DFT results

crystal	space group	method	remark	result
Bi2InAlSe6	R3m	optB86b-vdW	-	magnetic moment 0.00 μB/atom
K5AuP2	P6_3/mmc	r2SCAN+rVV10	without LO-TO splitting	highest zone-center phonon 326 cm-1
ThPtCd	P-62m	r2SCAN meta-GGA	-	formation energy -0.91 eV/atom
K2BiScTe4	P2/m	r2SCAN meta-GGA	-	theoretical band gap 1.78 eV